compound  symmetry  system  functional  distance between H and its nearest neighbor Sn in the +1 charge state [Å]  off-centre displacement of the H atom at charge +1 [Å]
rutile SnO2  P42/mnm, #136  H at the O position  HSE06  2.13  0.02